{"compound": "β-quartz SiO2", "method": "PBEsol+D3", "remark": "doubtful: it includes the strain energy of another functional's geometry", "ΔE (vs. C2/c phase) [meV/atom]": -3.04}